Calculations on substitutional Sn on the Mo site in amorphous Mo2C (unweighted average over sites) with r²SCAN (remark: not checked against measurements; a learned potential made the glass; some hops differ from the host atom's; sites were chosen for an easy hop of the host's atom) yield a binding energy to a neighbouring Mo vacancy (positive if they attract) of 0.45 eV.